PBEsol on rescaled r2SCAN geometries run on rhodium aluminide [#221], suspended 0.58 nm diameter [100]-oriented nanowire, longitudinal transport at 300 K, one 6-atom Al₃Rh₃ unit per period (remark: not checked against measurements) finished: conductance in the ballistic limit = 3.28 G₀, specific ballistic conductance Gb/A = 0.960 ×10¹⁵ S/m², ballistic conductance per unit area relative to bulk = 1.99, σ/σ_bulk (same constant τ) = 1.43
r2SCAN meta-GGA run on Al [Fm-3m], free-standing 2.35 nm diameter [100] nanowire, 109 atoms per repeat, 300 K, current along the wire (remark: not checked against measurements; the k-mesh may miscount a channel) finished: ballistic-limit conductance (chemical potential shift Δμ = -0.2 eV) = 62.6 G₀, ballistic-limit conductance (chemical potential shift Δμ = -0.1 eV) = 59.0 G₀, ballistic-limit conductance (chemical potential shift Δμ = +0.1 eV) = 61.0 G₀, ballistic-limit conductance (chemical potential shift Δμ = +0.2 eV) = 57.0 G₀
RPBE on rescaled r2SCAN geometries run on palladium silicide [#189], suspended 0.45 nm diameter [0001]-oriented nanowire, longitudinal transport at 300 K, one 4-atom Pd₂Si₂ unit per period (remark: not checked against measurements; partly reconstructed from the ideal cut) finished: ballistic-limit conductance (chemical potential shift Δμ = -0.2 eV) = 0.411 G₀, ballistic-limit conductance (chemical potential shift Δμ = -0.1 eV) = 0.0130 G₀, ballistic-limit conductance (chemical potential shift Δμ = +0.1 eV) = 0.0280 G₀, ballistic-limit conductance (chemical potential shift Δμ = +0.2 eV) = 0.795 G₀
PBEsol + non-self-consistent spin-orbit coupling on rescaled r2SCAN geometries run on tantalum arsenide [#109], suspended 1.01 nm diameter [100]-oriented nanowire, longitudinal transport at 300 K, one 16-atom Ta₈As₈ unit per period (remark: not checked against measurements; partly reconstructed from the ideal cut) finished: ballistic-limit conductance (chemical potential shift Δμ = -0.2 eV) = 2.99 G₀, ballistic-limit conductance (chemical potential shift Δμ = -0.1 eV) = 2.31 G₀, ballistic-limit conductance (chemical potential shift Δμ = +0.1 eV) = 2.88 G₀, ballistic-limit conductance (chemical potential shift Δμ = +0.2 eV) = 3.66 G₀
GGA-PBEsol run on CoAl [Pm-3m], free-standing 1.27 nm diameter [100] nanowire, 32 atoms per repeat, as Al16Co16, 300 K, current along the wire (remark: not checked against measurements) finished: ballistic-limit conductance (chemical potential shift Δμ = -0.2 eV) = 12.4 G₀, ballistic-limit conductance (chemical potential shift Δμ = -0.1 eV) = 10.6 G₀, ballistic-limit conductance (chemical potential shift Δμ = +0.1 eV) = 10.4 G₀, ballistic-limit conductance (chemical potential shift Δμ = +0.2 eV) = 11.9 G₀
GGA-PBEsol run on Pt [Fm-3m], free-standing 0.46 nm diameter [110] nanowire, 3 atoms per repeat, 300 K, current along the wire (remark: not checked against measurements; functionals differ widely on its moments; its moments gain little, and may vanish with more k-points) finished: conductance in the ballistic limit = 5.43 G₀, specific ballistic conductance Gb/A = 2.58 ×10¹⁵ S/m², ballistic conductance per unit area relative to bulk = 1.21, σ/σ_bulk (same constant τ) = 1.13, majority-spin ballistic conductance fraction G_maj/(G_maj + G_min) = 50 %
RPBE on rescaled r2SCAN geometries run on Mo [Im-3m], free-standing 0.44 nm diameter [100] nanowire, 3 atoms per repeat, 300 K, current along the wire (remark: not checked against measurements; partly reconstructed from the ideal cut; very sensitive to the Fermi level) finished: ballistic-limit conductance (chemical potential shift Δμ = -0.2 eV) = 1.31 G₀, ballistic-limit conductance (chemical potential shift Δμ = -0.1 eV) = 1.68 G₀, ballistic-limit conductance (chemical potential shift Δμ = +0.1 eV) = 2.07 G₀, ballistic-limit conductance (chemical potential shift Δμ = +0.2 eV) = 2.02 G₀
r2SCAN meta-GGA run on silver [#225], suspended 0.98 nm diameter [111]-oriented nanowire, longitudinal transport at 300 K, 31 atoms per period (remark: not checked against measurements) finished: ballistic-limit conductance (chemical potential shift Δμ = -0.2 eV) = 3.86 G₀, ballistic-limit conductance (chemical potential shift Δμ = -0.1 eV) = 6.03 G₀, ballistic-limit conductance (chemical potential shift Δμ = +0.1 eV) = 4.98 G₀, ballistic-limit conductance (chemical potential shift Δμ = +0.2 eV) = 5.09 G₀